Simulation summary

[MACE-MPA-0 (machine-learned potential)] MgTi2C (magnesium titanium carbide) in P63/mmc, #194 (remark: without LO-TO splitting): highest Γ-point phonon frequency = 540 cm⁻¹
[HSE06] ordered In0.5Al0.5P0.5As0.5 in Pmm2, #25: lowest zone-center optical phonon frequency (negative if imaginary) = 51.83 cm⁻¹